Formula & Symmetry & Case & Theory & Remark & Result \\
\hline
Ga & Cmce & - & SevenNet-0 (machine-learned potential) & doubtful: it relaxed to a cell whose proportions differ from the given one's by over 8% & lowest zone-centre optic mode frequency (negative when imaginary) 56.06 cm-1 \\
TiSiC$_2$ & P3m1 & +1% biaxial strain parallel to (0001) & PBEsol & without LO-TO splitting & top zone-centre optical mode 794 cm-1 \\